According to PBE+D3(BJ), Zr2S3Se [P3m1] has a volume of 23 Å3/atom.

According to PET-OMAD-S (machine-learned potential), Zr5Al2C3 [R-3m] (-1.5% uniaxial strain along [11-20]) has a volume of 16 Å3/atom.